DFT results

| Crystal | Symmetry | Case | Method | Remark | VBM depth below vacuum [eV] |
|---|---|---|---|---|---|
| Sn2PtSe6 | C2/m, #12 | nanosheet, 2 layers | HISS+SOC | doubtful: this k-mesh is coarse for a metal | 6.44 |
| K2CuVS4 | Fddd | (100) surface, 4.0 Å film | HSEsol | - | 4.72 |
| ThS2 | Fm-3m | (110) surface, 11.7 Å film | EV93 | - | 4.45 |
| YNbN2O | Pmc21 | (010) surface, 18.5 Å film | GGA-PBEsol | - | 5.28 |
| BaSnNb2O8 | C2/m, #12 | (100) surface, 9.0 Å film | DFT-LDA | - | 5.91 |
| As2S2Se | - | P_As center (site 2 of 2) in a sheet, 1 in 8 | WC | doubtful | 5.35 |
| Rb2CdF2Cl2 | I4/mmm, #139 | (100) surface, 6.9 Å film | HSE | - | 6.82 |
| InGa4As4Sb | Imm2, #44 | (100) surface, 8.3 Å film | r²SCAN | - | 4.95 |
| CaZrV2O8 | I-4m2, #119 | (100) surface, 10.5 Å film | r²SCAN+D3(BJ)-ATM | - | 7.68 |
| InGa3Se4 | P2/m | sheet, 1 layer | r²SCAN+D3(BJ) | doubtful | 6.15 |
| Sc2CS | P63/mmc | (11-20) surface, 3.4 Å film | r²SCAN | - | 4.36 |
| pyrite-type GeN2 | - | (001) surface, 11.7 Å film | HISS | - | 5.85 |
| InAl4P4As | R3m | (11-20) surface, 4.0 Å film | HSE | - | 6.36 |
| Mg2Zn3S5 | Imm2, #44 | (100) surface, 7.7 Å film | DFT-LDA | - | 6.26 |
| MgZn3O4 | I4/mmm, #139 | (100) surface, 4.3 Å film | HISS | - | 6.17 |
| Ti2Se3 | R-3c, #167 | (10-11) surface, 7.8 Å film | optPBE-vdW | - | 5.03 |
| KGdPdO3 | C2/m, #12 | (100) surface, 18.8 Å film | HSEsol | - | 4.28 |
| YHBrI | P-3m1, #164 | nanosheet, 1 layer | DFT-LDA | doubtful | 6.29 |
| IrSbTe | P213, #198 | (001) surface, 9.6 Å film | DFT-LDA | - | 4.92 |
| RbK4F5 | - | (110) film, about 11 Å thick ({321} on the underlying cubic axes), with Na for the outermost K | SOGGA | - | 5.75 |
| Cs2SrZn2Se4 | C2/m, #12 | (010) surface, 8.5 Å film | r²SCAN | - | 4.15 |
| HfGeO4 | P-421m, #113 | (100) surface, 9.2 Å film | WC | - | 7.34 |
| YMoN3 | Pmc21, #26 | (010) surface, 11.8 Å film | HSE | - | 5.59 |
| La2PbI2 | P-3m1, #164 | nanosheet, 3 layers | DFT-LDA | - | 4.68 |